Calculated properties

Formula & Symmetry & Method & Incompressibility [GPa] & measured \\
\hline
rock-salt YS & No. 225 & BLYP & 85 & bulk modulus 93 GPa \\